Simulation summary

formula & space group & case & method & remark & result \\
\hline
durangite (AlNaAsO4F) & - & - & HSE06 & - & minimum atomic pair distance r_min 1.684 Å \\
W5V5Ti2 & No. 156 & - & LDA & - & electronic DOS in a window of about ±0.4 eV centered on the Fermi energy 1.222 states/eV per atom \\
Zr8CN7 & P4/mmm & neutral N vacancy (site 4 of 4), 32-atom cell, from the pure elements & rMS-RPBEl & doubtful: it includes the strain energy of another functional's geometry & E_form 2.79 eV \\
W6PtNi & P4/mmm & Mn substituting for Ni, 1 in 4 & r²SCAN & - & cell length a 3.954 Å; c 7.775 Å; mean distance between the dopant and its 12 nearest neighbours 2.783 Å; ΔV/V (per-atom volumes) 0.732 % \\
Pd2GeO6 & - & N-for-O substitution (NO) (next to 2 Ge and 1 Pd) in a sheet, 1 of 30 replaced & HISS & - & calculated max. energy gap near EF 4.107 eV; calculated occupied-unoccupied gap 4.107 eV; total spin moment ms of the cell 1 μ_B; largest single-site spin moment (m_max) 0.743 μ_B \\
MoTaS3Se & No. 164 & neutral Ta on the Mo site (TaMo), 36-atom supercell & rVV10 & - & electronic DOS in a window of about ±0.4 eV centered on the Fermi energy 0.444 states/eV per atom \\
V2CaO5 & No. 59 & - & B3LYP & not the ground state & calculated occupied-unoccupied gap 3.253 eV; largest single-site spin moment (m_max) 0.776 μ_B \\
InCoIrSc & No. 216 & - & r2SCAN+rVV10 & - & volume 15.6 Å³ per atom \\